r2SCAN+U predicts that Mg₂MnNbO₆ in P1 has a dE_g/dP of -17.5 meV/GPa, a theoretical band-gap deformation potential dE_g/d ln V of 2.85 eV, a theoretical volume deformation potential of the minimum direct band gap of 2.85 eV, a logarithmic derivative of the magnetic moment with respect to volume of 0.25 and a K of 163 GPa.